We ran HSE06 on CuAgF3 in Pnma, #62 (remark: doubtful: it includes the strain energy of another functional's geometry) and found that its E_f is -1.49 eV atom⁻¹.
We ran rev-vdW-DF2 on In substituting for Sn in NbSn2S6 in C2/m (1 in 12) (remark: doubtful: the cells may differ in a second way, such as a distortion that only some of them made, so their differences needn't come from the stated change) and found that its DOS within ~0.4 eV of E_F is 0.250 states/eV per atom.
We ran LDA on a neutral vacancy on the Sb sublattice in Ba2Li2PSb in P-6m2, #187 (supercell size: 24 atoms) and found that its calculated largest energy gap near the Fermi level is 0.325 eV and its calculated gap between the highest occupied and lowest unoccupied levels is 0.000 eV.
When a neutral vacancy on the Sn sublattice (site 2 of 2) in Sn2CdPb3Te6 in Pm, #6 (supercell size: 24 atoms) is calculated with PBEsol, the mean radial shift ⟨Δr⟩ of the defect's first neighbours (negative if inward) is 0.083 Å and the maximum host-atom displacement is 0.200 Å.
When a (010)-oriented surface of Ga2Rh4La3 in C2/m, #12 (d_slab = 8.4 Å) is calculated with HSEsol (remark: doubtful: it includes the strain energy of another functional's geometry), the surface energy is 1.31 J m⁻².
When Ti2ZrHfSe8 in C2/m, #12 is calculated with rev-vdW-DF2, the DOS within ~0.4 eV of E_F is 0.266 states/eV per atom.
We ran HSE06 on a (110)-oriented slab of RuWTa4 (thickness ≈ 9 Å, Fe substituted for the outermost Ru) and found that its calculated energy gap is 0.00 eV.
When a (11-20)-oriented surface of TiTa2SiC4 in P3m1, #156 (d_slab = 4.9 Å) is calculated with PBEsol, the electron affinity χ is 4.19 eV.
We ran PBEsol on a neutral vacancy on the Lu sublattice (site 2 of 2) in lutetium(III) telluride (Lu2Te3) in Fddd, #70 (supercell size: 40 atoms) (remark: doubtful) and found that its net spin magnetisation per cell is 0.162 μ_B and its highest spin moment of any atom is 0.029 μ_B.
When a neutral Mn-on-Zr antisite in ZrMnCuS4 in Imma, #74 (28-atom simulation cell, with respect to the elemental phases) is calculated with MACE-MPA-0 (machine-learned potential), the formation energy E_f is 2.94 eV.
We ran PBEsol on a neutral vacancy on the Zn sublattice in zinc gallate (ZnGa2O4) in Imma, #74 (supercell size: 28 atoms) and found that its calculated largest energy gap near the Fermi level is 1.401 eV and its calculated gap between the highest occupied and lowest unoccupied levels is 0.000 eV.
When Ta substituting for Nb in Cs2RbNbOF5 in I4mm (1 in 4) is calculated with PBEsol (remark: doubtful: a missing or small moment may come from starting with too little spin, or none), the energy of substitution is 0.06 eV.